Calculated properties

Formula & System & Functional & Remark & Result \\
\hline
clean W(110) & reaction nPrCOOH → C4H7O2* + H* (by C-H scission; nPrCOOH = butanoic acid), at a gas pressure of 10 Pa, in a 1.13 nm² simulation cell & transition-state theory on r2SCAN+rVV10 & this method missed its lab check on sticking probabilities; the adsorbed molecule has a nearly broken bond & Arrhenius activation energy of the reaction from the adsorbed state (250 °C) 0.47 eV; log10 of the prefactor of the reaction from the adsorbed state in s⁻¹ (250 °C) 13.4; log10 of the rate constant of the reaction from the adsorbed state in s⁻¹ (250 °C) 8.8 \\
amorphous SiO2 with 4.1 OH per nm² & reaction O-H* + HfCp2Me2 → O-Hf(C5H5)2Me* + CH4 (HfCp2Me2 = bis(cyclopentadienyl)dimethylhafnium) at a full inhibitor layer of bis(dimethylamino)dimethylsilane (bound by SiMe2(NMe2)2 + H* → SiC4H12N* + C2H7N; 2.1 per nm²), 1.45 nm² cell, gas at 10 Pa & transition-state theory on ωB97M-V//r2SCAN+rVV10 & not checked against measurements; one patch of a glass that a learned potential made; the slab has a lower form; with estimated vibrations & Arrhenius activation energy of the reaction from the adsorbed state (250 °C) 1.44 eV; log10 of the rate constant of the reaction from the adsorbed state in s⁻¹ (250 °C) -2.4; log10 of the reverse rate constant in s⁻¹ (250 °C) -7.9; log10 of the reaction probability per collision (250 °C) -12.0 \\